1. NiAl in Pm-3m, vacancy-mediated migration of Y, starting from Y_Ni + V_Ni, lowest-energy pair with Y moved to the Al site: optB86b-vdW on r2SCAN geometries (remark: the same calculation in r2SCAN missed its lab check; may not be converged with the cell's size; an upper bound) activation energy for diffusion with a frozen-in vacancy concentration 2.01 eV
2. interstitial O near the interface of SiO2 on the polar faces of Al0.25Ga0.75N, 5.7 Å into the amorphous SiO2 from interface 2, the N face, (000-1), of Al0.25Ga0.75N against SiO2, bonded to 1 O + 1 Si at charge +1, bonded to 1 Ga + 1 Si at charge -2: HSE06 hybrid DFT (remark: one site in one model; includes a wider rearrangement of the stack; the defect moves or rebonds away from this site; not converged with the cell's size; its depth differs with its charge; this method missed its lab check; includes rebonding) total mass-weighted displacement, 0/-2 29.8 amu^½ Å
3. aqueous conversion of [La(C2H7O7P2)(H2O)7]²⁺ (capped square antiprismatic, singlet, ligand bound by 2 phosphoryl O, protonated at alcohol O and phosphoryl O ×3) to [La(C2H7O7P2)(H2O)6]²⁺ (dodecahedral, singlet, ligand bound by 2 phosphoryl O, protonated at alcohol O and phosphoryl O ×3), balanced by liquid water; ligand, in any protonation state: 1-hydroxyethane-1,1-diphosphonate: LC-ωPBE-D3(BJ)/SMD//B3LYP-D4 with no outer waters (remark: not checked against measurements) standard Gibbs energy change at 25 °C 1.0 kJ/mol
4. amorphous In-Ga oxide (In:Ga = 2:1), In atom (with a share of the trapped electrons; neighbours O at 2.14, 2.24 and 2.30 Å; H at 2.10 Å; nearest metal Ga at 2.62 Å; 1.52 Å from the defect) at an O vacancy holding one H (charge -1; as H on metal; the missing O was bonded to 1 In and 2 Ga; nearest metals In at 1.5 Å, Ga at 2.1 Å, Ga at 2.1 Å, In at 3.2 Å and Ga at 3.4 Å): LAK ΔSCF on r2SCAN geometries (remark: not checked against measurements; a learned potential made the glass; the structure isn't a minimum in HSE06; it may ionize in a larger cell; metals trap two of the electrons, and in HSE06 such forms are almost never as stable as charge +1; without the cell's charged background, about 0.2 eV higher per unit of positive charge) In 3d chemical shift in binding energy, referenced to the average of all In sites in the defect-free film -0.27 eV
5. one Cr atom on free-standing graphene with a single C vacancy, at 2% biaxial tension: HSE06+rVV10 on r2SCAN+rVV10 geometries (remark: the same calculation in r2SCAN+rVV10 missed its lab check) energy of the most strongly bound site measured from the adatom state on the pristine sheet -5.92 eV, relative energy of the pass-through transition state (zero: adatom on pristine sheet) -3.33 eV
6. first transition state for cleavage of the Si-N bond in the silicon nitride cluster model Si(NH2)2(OH)-NHSiH3 by aqueous HF2⁻, 4 further explicit waters, etchant at 1 mol/L, associative path; at this point: Si-F forms: ωB97M-V/SMD//B3LYP-D4 Si-N Wiberg bond order (bond to the leaving group) 0.81, IAO atomic charge at the Si centre 1.81 e, intrinsic atomic orbital (IAO) charge of the departing nitrogen -1.18 e, Wiberg bond order of the Si–F bond being formed 0.15
7. Ge(100)-(2×1), with one H on each dimer atom, etch step (*Ge)Ge(OH)3 + HF(g) → *GeH + GeF(OH)3(g) (HF breaking the last Ge-Ge back bond; once the site has reacted with 2 H2O), 1.28 nm² cell: RPBE//r2SCAN+rVV10 (remark: not checked against measurements) energy change on adsorption of the intact reactant (negative if bound) -0.27 eV
8. amorphous In-Zn oxide (In:Zn = 1:3), In atom (bonded to 6 O; 3.99 Å from the defect) at an O vacancy holding one H (charge -1; as H on metal; the missing O was bonded to 3 In and 1 Zn; nearest metals In at 1.6 Å, In at 2.0 Å, Zn at 2.3 Å, In at 2.7 Å and In at 3.6 Å): HSE06 on r2SCAN geometries (remark: such values missed their lab check, which had only other elements; a learned potential made the glass; it may ionize in a larger cell; metals trap two of the electrons, and in HSE06 such forms are almost never as stable as charge +1) ¹¹⁵In NMR quadrupolar coupling parameter C_Q -206 MHz
9. gas-phase dissociative ionization e⁻ + LaCp2(SiH3) → LaCp(SiH3) + Cp⁺ + 2 e⁻: ωB97M-V//ωB97X-D3(BJ) (remark: not checked against measurements) thermochemical threshold at 0 K 12.87 eV
10. RuO2(110)-supported Au_5 cluster (bare support), most stable horizontal arrangement: DFT (PBEsol) (remark: the slab's magnetism may be an artefact) smallest Au-Au separation within the cluster 2.57 angstrom, nearest-neighbour distance to surface O 2.15 angstrom, net Bader charge of the cluster 0.74 e, net spin magnetization of the cluster by Hirshfeld partitioning 0.0 Bohr magnetons, adhesion energy of the cluster to the support, without cluster relaxation energy (positive = attractive) 5.50 eV
11. CuAl2 in I4/mcm, O-S interstitial pair, θ-phase structure, supercell of 96 sites, pair separation 4.91 Å, no shared host neighbors, O with 4 Al neighbors, S with 4 Al neighbors: r2SCAN meta-GGA (remark: not checked against measurements; the lone S has another site of nearly the same energy) E_bind (> 0 attractive, < 0 repulsive) -0.057 eV
12. HfB2 in P6/mmm, bound F–vacancy pair, with the vacancy on the Hf site,: PBEsol on rescaled r2SCAN geometries (remark: not checked against measurements) log₁₀(N_vac/N_host) for a trapped F fraction of 0.5 at T = 100 °C -45.5, log₁₀(N_vac/N_host) for a trapped F fraction of 0.5 at T = 400 °C -25.9, log₁₀(N_vac/N_host) for a trapped F fraction of 0.5 at T = 800 °C -16.8
13. amorphous Al2O3 with one added Ti atom, 0 charge state, average over supercells: r2SCAN meta-GGA (remark: not checked against measurements; a learned potential made the glass; charge or spin leaves the guest in some cells; a lower path may be missing) overall barrier to travel 10 Å from the most stable position 2.95 eV
14. HfZrO4 in Pc, W_Hf–V_Hf, polar orthorhombic phase, Hf and Zr in alternate (001) planes, charge -3, spin 1/2, about C1 symmetry, nucleus: Hf with 7 O at 2.07 to 2.21 Å, 3.75 Å from the atom with the most spin: HSE06 hybrid DFT (remark: hardly checked against measurements for such a metal; the isotropic part lacks core polarization) isotropic hyperfine coupling constant of ¹⁷⁷Hf 2.73 MHz, ¹⁷⁷Hf anisotropic hyperfine parameter b (A∥ = a + 2b) 0.29 MHz
15. In-Ga-Zn oxide (amorphous, 1:3:6 metal atomic ratio), Zn atom (bonded to 3 O; to 5 O without the defect; 2.56 Å from the defect) at an O vacancy (charge +2; the missing O was bonded to 1 Ga and 3 Zn; nearest metals Zn at 2.2 Å, Ga at 2.3 Å, Zn at 2.5 Å, Zn at 2.6 Å and Ga at 3.1 Å): HSE06 on r2SCAN geometries (remark: such values missed their lab check; a learned potential made the glass; includes a lasting rearrangement of the glass) C_Q (e²qQ/h) of ⁶⁷Zn 40.2 MHz
16. fluorinated β-Ga2O3(010) (terminal F 2.9 nm⁻², bridging F 8.7 nm⁻²), Hf atom (in Cl3Hf; bonded to 3 Cl, and to 3 F of the surface) of reacted HfCl4 (split into Cl3Hf (on F and Ga) and Cl (on Ga)), adsorbed at an areal density of 0.73/nm²: r2SCAN+rVV10 (remark: the surface is metastable, as it has a lower form; other products may be lower) minimum Hf–Cl bond length 2.29 angstrom, largest bond length d(Hf–Cl) 2.47 angstrom, distance from Hf to the nearest surface F atom 1.98 angstrom, d_max(Hf–F) to the surface 2.34 angstrom, height above the topmost non-hydrogen atom of the adsorbate-free surface 0.9 angstrom
17. NH* + O* ⟶ OH* + N* over the Si termination of HfSi(210) (axes b < c < a): harmonic transition-state theory on RPBE//rev-vdW-DF2 common logarithm of the rate constant of the forward reaction in s⁻¹ per site, at 200 °C and unit coverages -5.5, common logarithm of the rate constant of the forward reaction in s⁻¹ per site, at 300 °C and unit coverages -2.2, common logarithm of the rate constant of the forward reaction in s⁻¹ per site, at 400 °C and unit coverages 0.0, log10(k_rev/s⁻¹) at 300 °C, per site at unit coverages 3.7
18. OH-terminated α-Al2O3(0001) with terminal and bridging OH densities of 5.1 and 5.1 nm⁻², respectively, C atom (bonded to 2 H, O and C) of intact adsorbed EtOH, adsorbed at an areal density of 0.73/nm²: HSE06 ΔSCF on r2SCAN+rVV10 geometries (remark: not checked against measurements; a bond of the surface opens) C 1s binding energy shift relative to gas-phase C2H5OH (C bonded to 2 H, O and C) 1.05 eV
19. In-Ga-Zn oxide (amorphous, 5:1:3 metal atomic ratio), In atom (neighbours O at 2.11, 2.12, 2.13, 2.14 and 2.21 Å; nearest metal In at 3.09 Å; 5.58 Å from the defect) at an O vacancy holding one H (charge 0; as H on metal; the missing O was bonded to 1 Ga and 2 Zn; nearest metals Zn at 1.6 Å, Zn at 2.0 Å, Ga at 2.3 Å, In at 3.1 Å and Ga at 3.4 Å): LAK on r2SCAN geometries (remark: not checked against measurements; a learned potential made the glass; it may ionize in a larger cell; the isotropic part lacks core polarization; this form is never the stable one in HSE06) ¹¹⁵In Fermi contact hyperfine coupling 263 MHz, A_min(¹¹⁵In) (hyperfine principal value of smallest magnitude) 237 MHz, middle eigenvalue of the In-115 hyperfine matrix (ordered by magnitude) 240 MHz, ¹¹⁵In A-tensor principal value (largest by absolute value) 313 MHz
20. HCl* on Al/Ru-terminated RuAl(110): detailed balance with unit sticking on rev-vdW-DF2 (remark: this method missed its lab check on binding energies) log10(k_des/s⁻¹) at 200 °C 10.4, log10(k_des/s⁻¹) at 300 °C 11.0, log10(k_des/s⁻¹) at 400 °C 11.4
21. reaction Ir(EtCp)(cod)* → Ir(EtCp)* + cod* on Ir(100), cod: 1,5-cyclooctadiene: rev-vdW-DF2 (remark: this method puts whole depositions too far uphill) ΔEr (each adsorbed species calculated separately) -3.47 eV
22. the reaction Ni(CH2CHCH2)(Cp)* → Ni(Cp)* + CH2CHCH2* on Al-terminated Ni2Al3(10-11): harmonic transition-state theory on rev-vdW-DF2 (remark: this method missed its lab check on barriers) log₁₀ of the forward rate constant kf (s⁻¹) at 200 °C 9.8, log₁₀ of the forward rate constant kf (s⁻¹) at 300 °C 10.3, log₁₀ of the forward rate constant kf (s⁻¹) at 400 °C 10.7, log10(k_rev/s⁻¹) at 300 °C, per site at unit coverages -19.8, log10 of the reactive sticking coefficient at 300 °C 0.0
23. 4H-SiC, Al_Si, 4H phase, -1 charge state, C_3v configuration: r2SCAN meta-GGA average distance between the defect Al atom and 4 neighboring C atoms 1.974 angstrom, total spin magnetic moment 0 Bohr magnetons
24. ZnTe:Cu (F-43m, [Cu] = 1.1×10²¹ cm⁻³, 6.25% of the Zn sublattice), without spin-orbit coupling, r2SCAN+rVV10 cell size and shape kept as before doping, periodically spaced neutral dopants: r2SCAN meta-GGA (remark: not checked against measurements) rms hole–defect scattering matrix element of the dopant multiplied by supercell volume Ω, for q = 0.73 Å⁻¹ at 0.23 eV from the valence band maximum 120 eV Å³
25. a-HfO2/a-InGaZn4O7 stack, O atom (bonded to 1 Ga at 1.88 Å, 1 In at 2.13 Å and 1 Hf at 2.15 Å; bonded to the added Hf; 3.3 Å into the amorphous InGaZn4O7 from the interface) at Hf on Zn's site with added H (charge +3; 3.5 Å into the amorphous InGaZn4O7 from the interface) in a stack: PBEsol ΔSCF on HSE06 geometries (remark: atoms' shifts narrowly missed their lab check; one small model of the interface; includes a wider rearrangement of the stack) core-level shift (CLS) of O 1s from its mean binding energy inside the pristine (defect-free) amorphous InGaZn4O7 0.36 eV, initial-state part of ΔEB(O 1s) w.r.t. the mean EB of interior sites in amorphous InGaZn4O7 with the defect absent 0.21 eV, final-state shift ΔEFS(O 1s) vs. the mean line inside a-InGaZn4O7 without the defect 0.15 eV
26. Re in P63/mmc, freestanding (0001) thin film (t = 2.23 nm), 10-layer slab at 300 K, current in the [11-20] direction: PBEsol on rescaled r2SCAN geometries (remark: not checked against measurements) ballistic conductance per unit width 31.1 G₀/nm, Sharvin conductance per unit area 1.08 ×10¹⁵ S/m², ballistic conductance per unit area relative to bulk 0.938, conductivity relative to bulk at the same constant relaxation time 0.942
27. amorphous Ga-Zn mixed oxide with a molar Ga-to-Zn ratio of 1:5, Zn atom (bonded to 4 O at 1.94 to 2.00 Å) (the highest in coupling of 3 such), defect-free, melt-quenched sample 7: HSE06 on r2SCAN geometries (remark: such values missed their lab check; a learned potential made the glass) C_Q (e²qQ/h) of ⁶⁷Zn 10.2 MHz
28. Si(110) slab with H atoms on the remaining surface sites, band of the rock of SiH3 bonded to Si (2 modes per cell) at the reacting site after the step Si2H6(g) → Si2H5* + H* (at two bonded surface atoms (bare Si and bare Ge)), 1.3 nm² per periodic cell: r2SCAN+rVV10 (remark: the product may have lower forms) fraction of the band's vibrational character from the assigned motion 67 %
29. bare, unpassivated (-111) surface of the monoclinic polymorph of ZrO2, surface Zr atom (bonded to 6 O, and to O of the adsorbate; 1.4 Å below the adsorbate-free surface's top heavy atom; one of 2 alike) beside intact adsorbed O3, adsorbed at an areal density of 0.75/nm²: HSE06 ΔSCF on r2SCAN+rVV10 geometries (remark: its lab check passed, but had no case like this; less sure for a transition metal in a compound) EB(Zr 3d5/2) − EB(substrate Zr 3d5/2) -0.02 eV
30. a-Cr3Si, melt-quench structure, spins initialised parallel: DFT (PBEsol) (remark: from only one cell; a learned potential made the glass) mass density 6.59 g/cc, volume change from the Pm-3n crystal with as many atoms (uncertain by 0.5 points or more) 4.6 %
31. gas-phase ion-pair formation e⁻ + GaMe(OSiMe3) → Ga(OSiMe3)⁺ + CH3⁻ + e⁻: CCSD(T)//ωB97X-D3(BJ) (remark: not checked against measurements) thermochemical threshold at 0 K 9.64 eV
32. amorphous InGaZnO4, O atom (bonded to 1 In, 2 Ga and 1 Zn; 3.58 Å from the defect) at an O vacancy (charge +2; the missing O was bonded to 2 Ga and 1 Zn; nearest metals Zn at 2.1 Å, Ga at 2.4 Å, Zn at 2.9 Å, Ga at 2.9 Å and In at 3.1 Å): HSE06 on r2SCAN geometries (remark: such values missed their lab check; a learned potential made the glass) ¹⁷O NMR quadrupolar coupling parameter C_Q -2.21 MHz